{"compound": "Ca4BiTe2Br", "space_group": "I4/mmm", "system": "Se substituting for Te, 1 in 10", "method": "HSE06", "computed maximum gap around the Fermi energy [eV]": 1.854, "computed energy gap between occupied and unoccupied states [eV]": 1.854}
{"compound": "In5GaP6", "space_group": "#3", "method": "HSE06", "computed maximum gap around the Fermi energy [eV]": 1.529, "computed energy gap between occupied and unoccupied states [eV]": 1.529}
{"compound": "VB2F8", "space_group": "C2/m", "system": "O substituting for F (site 3 of 3), 6.25% O", "method": "HSE12s", "remark": "doubtful", "computed maximum gap around the Fermi energy [eV]": 3.414}
{"compound": "Ga7AlAs8", "space_group": "Fmm2", "system": "In substituting for Ga (site 2 of 3), 1 in 14", "method": "r2SCAN+D3(BJ)-ATM+SOC", "computed maximum gap around the Fermi energy [eV]": 0.953, "computed energy gap between occupied and unoccupied states [eV]": 0.953}